{"compound": "Ni2AgCuAl2", "space_group": "Amm2", "system": "on the lattice of Ni2AgCuIn2", "method": "PBEsol", "computed band gap [eV]": 0.00}